First-principles data

Task: estimate the PBEsol result for a Hf atom occupying an Y lattice site (Hf$_\text{Y}$) in Ga$_7$PdY$_2$ (C222, orthorhombic) (1 in 6) (remark: doubtful: it relaxed to a cell whose proportions differ from the given one's by over 8%).
Answer: density of states within about 0.4 eV of the Fermi level 0.347 states/eV per atom

Q: What does HSE06 give for SnInNi$_3$Se$_2$ (R-3m, rhombohedral)?
A: The density of states within about 0.4 eV of the Fermi level is 0.301 states/eV per atom.

Q: What does LDA give for Cu$_7$Rh (Fm-3m, cubic) (remark: doubtful: the k-mesh, or the interpolation on it, may be too coarse)?
A: The density of states within about 0.4 eV of the Fermi level is 0.487 states/eV per atom.

Task: estimate the optB88-vdW result for Ti6GaSi (P-6m2).
Answer: density of states within about 0.4 eV of the Fermi level 1.028 states/eV per atom

Task: estimate the r2SCAN-L result for a Bi atom occupying a Sb lattice site (Bi$_\text{Sb}$) in SnPt$_5$Sb (P4/mmm, tetragonal) (1 in 4).
Answer: density of states within about 0.4 eV of the Fermi level 0.395 states/eV per atom

Task: estimate the PBEsol result for Co$_8$TiLi$_3$Si$_4$ (Pm-3m, cubic) (remark: doubtful).
Answer: density of states within about 0.4 eV of the Fermi level 0.368 states/eV per atom

Q: What does PBEsol give for neutral Au on the Y site (Au$_\text{Y}$) in Al$_3$AuY$_3$Si$_2$ (P31m, trigonal) (54-atom cell)?
A: The density of states within about 0.4 eV of the Fermi level is 0.452 states/eV per atom.

Q: What does HSEsol give for an Ag atom occupying an Ir lattice site (Ag$_\text{Ir}$) (site 2 of 2) in Ir$_6$FeW (P4/mmm, tetragonal) (1 in 24)?
A: The density of states within about 0.4 eV of the Fermi level is 0.381 states/eV per atom, the net spin moment of the cell is 0.000 μB and the largest spin moment on one atom is 3.730 μB.

Task: estimate the r2SCAN-L result for a N atom occupying an O lattice site (N$_\text{O}$) (4-fold site) in MoScCa$_2$O$_6$ (C2/m, monoclinic) (8.33% N).
Answer: density of states within about 0.4 eV of the Fermi level 0.219 states/eV per atom, spin polarisation near the Fermi level 67.09 %, net spin moment of the cell 0.997 μB and largest spin moment on one atom 0.694 μB

Task: estimate the SCAN result for Pb substituting for Pt in Pt2Sn3 (P63/mmc) (25% Pb).
Answer: density of states within about 0.4 eV of the Fermi level 0.354 states/eV per atom

Task: estimate the PBEsol result for Ga substituting for Zn in CePd2Zn3 (P6/mmm) (1 in 18).
Answer: density of states within about 0.4 eV of the Fermi level 1.829 states/eV per atom, spin polarisation near the Fermi level 38.63 %, net spin moment of the cell 4.127 μB and largest spin moment on one atom 0.556 μB

Task: estimate the PBEsol result for neutral Te on the Hf site (Te$_\text{Hf}$) in ZrHfCTe (P-3m1, trigonal) (32-atom cell).
Answer: density of states within about 0.4 eV of the Fermi level 0.277 states/eV per atom

Task: estimate the BEEF-vdW result for ZnAuRh$_2$Ba$_4$ (P-6m2, hexagonal).
Answer: density of states within about 0.4 eV of the Fermi level 0.803 states/eV per atom

Task: estimate the AM05 result for Cr$_2$C (R-3m, rhombohedral).
Answer: density of states within about 0.4 eV of the Fermi level 0.896 states/eV per atom

Task: estimate the r2SCAN result for a Mn atom occupying a Fe lattice site (Mn$_\text{Fe}$) in FeCr$_7$ (R-3m, rhombohedral) (1 in 4).
Answer: density of states within about 0.4 eV of the Fermi level 0.769 states/eV per atom, spin polarisation near the Fermi level 15.76 %, net spin moment of the cell 7.301 μB and largest spin moment on one atom 2.327 μB

Q: What does WC give for a Pb atom occupying a Ge lattice site (Pb$_\text{Ge}$) in Pd$_6$Ge$_2$As (P31m, trigonal) (1 in 12)?
A: The density of states within about 0.4 eV of the Fermi level is 0.275 states/eV per atom.